Formula, Symmetry, Theory, Result
fergusonite TmNbO4, -, r²SCAN, C11 255 GPa; C12 86.2 GPa; C13 174 GPa; C22 253 GPa; C23 88.4 GPa; C33 288 GPa
monoclinic YAu8Al2, C2/m, r²SCAN, C46 20.5 GPa